Computed values

Calculations on MgZn3S2Se2 in Cmm2 with DFT-r2SCAN yield a crystal density of 4.192 g cm⁻³, a mean distance to the closest neighbouring atom of 2.392 Å, a unit-cell parameter a of 7.895 Å, a cell parameter along the b axis of 7.939 Å, a cell parameter along the c axis of 5.593 Å and an average nearest-neighbor distance at the 4-coordinate Mg site of 2.485 Å.
With DFT-r2SCAN, we obtain for Hf₂Ru in I4/mmm, no. 139 a crystal density of 13.74 g cm⁻³, a mean distance to the closest neighbouring atom of 2.798 Å, a unit-cell parameter a of 3.249 Å, a cell parameter along the c axis of 10.48 Å and an average nearest-neighbor distance at the 14-coordinate Hf site of 3.096 Å.